DFT results

Crystal, Symmetry, System, Method, Remark, Result
Ti4TaAl5, No. 123, -, WC, -, density of states within about 0.2 eV of the Fermi level 0.817 states/eV per atom
Ti3B2O, No. 12, -, r2SCAN+D3(BJ)-ATM, -, volume 10.7 Å³/atom
BiPSe3, No. 11, in the BiAsSe3 lattice, DFT (r2SCAN), doubtful, hole mass (harmonic mean over directions) 0.411 m_e
MgCdSe2, No. 115, -, PBEsol+D3(BJ), -, elastic constant C33 60.85 GPa; elastic constant C44 20.06 GPa; Poisson's ratio (Hill average) 0.382; longitudinal speed of sound in a polycrystal 3.963 km/s; transverse speed of sound in a polycrystal 1.734 km/s; elastic Debye temperature 194.5 K
Ta4C3P, No. 166, -, r2SCAN+SOC, doubtful: it includes the strain energy of another functional's geometry, formation energy -0.68 eV/atom
Sr2Sc2O5, No. 123, -, mBJ, -, calculated smallest direct gap 4.066 eV
K2SiAsP, Ima2, -, HSE12s, -, calculated band gap 1.76 eV
Ti5Ir, No. 123, -, DFT (r2SCAN), -, density of states within about 0.2 eV of the Fermi level 1.135 states/eV per atom; energy relative to the C2/m structure 34.10 meV/atom